compound & space group & theory & computed bandgap [eV] & lab value \\
\hline
Co2Cr3O12 & Pbcn & HSE06 & 2.2 & - \\
CuAlTeS & I2_12_12_1 & HSE06 & 1.8 & - \\
BaSr2TeO6 & R-3 & HSE06 & 5.0 & BaSr2TeO6 (phase not stated): optical gap = 5.11 eV (powder, doped with Dy3+, x = 0.10, diffuse reflectance Tauc plot) \\
MgSnSe2 & R-3m & HSE06 & 0.8 & - \\
V6CoIr5 & C2/m & r2SCAN & 0.0 & - \\
normal spinel magnesium orthostannate & - & r2SCAN & 2.7 & - \\
CsLiPtBr6 & P312 & HSE06 & 2.8 & - \\
K2Be3Se4 & P2/c & HSE06 & 4.0 & - \\